{"formula": "gas-phase dissociation BEt3⁺ → BEt2⁺ + C2H5", "xc": "ωB97M-V//ωB97X-D3(BJ)", "remark": "not checked against measurements", "dissociation energy at 0 K [eV]": 0.95}
{"formula": "gas-phase dissociation WO(OMe)2⁺ → W(OMe)2 + O⁺", "xc": "ωB97M-V//ωB97X-D3(BJ)", "remark": "not checked against measurements; a ground state's spin is unsure", "dissociation energy at 0 K [eV]": 13.68}
{"formula": "unimolecular decomposition CrOF4⁻ → O + CrF4⁻ in vacuum", "xc": "ωB97M-V//ωB97X-D3(BJ)", "remark": "not checked against measurements; far from the other functionals", "dissociation energy at 0 K [eV]": 3.35}
{"formula": "gas-phase dissociation Ti(NH2)(NMe2)⁺ → Ti(NMe2)⁺ + NH2", "xc": "ωB97M-V//ωB97X-D3(BJ)", "remark": "not checked against measurements", "dissociation energy at 0 K [eV]": 3.88}